Zr3N4 (Fd-3m)
functional: r²SCAN
remark: doubtful
Tr(κ$_L$)/3 at room temperature: 9.508 W m-1 K-1
directionally averaged lattice thermal conductivity at room temperature without isotope scattering: 9.605 W m-1 K-1

Hf$_2$SiS$_6$ (P$\bar{3}$1m)
functional: r2SCAN+D3(BJ)
Tr(κ$_L$)/3 at room temperature: 5.880 W m-1 K-1
lattice thermal conductivity perpendicular to the c axis at room temperature: 7.936 W m-1 K-1
directionally averaged lattice thermal conductivity at room temperature without isotope scattering: 5.899 W m-1 K-1

ordered Ba$_{0.5}$Ca$_{0.5}$S (R$\bar{3}$m)
functional: r²SCAN
remark: doubtful
Tr(κ$_L$)/3 at room temperature: 4.426 W m-1 K-1
lattice thermal conductivity perpendicular to the c axis at room temperature: 4.617 W m-1 K-1
c-axis lattice thermal conductivity at room temperature: 4.046 W m-1 K-1
directionally averaged lattice thermal conductivity at room temperature without isotope scattering: 4.479 W m-1 K-1

ordered Mg$_{0.25}$Zn$_{0.75}$O (P$\bar{4}$m2)
functional: PET-OMat-S (machine-learned potential)
Tr(κ$_L$)/3 at room temperature: 29.70 W m-1 K-1
lattice thermal conductivity perpendicular to the c axis at room temperature: 30.79 W m-1 K-1
c-axis lattice thermal conductivity at room temperature: 27.54 W m-1 K-1
directionally averaged lattice thermal conductivity at room temperature without isotope scattering: 31.81 W m-1 K-1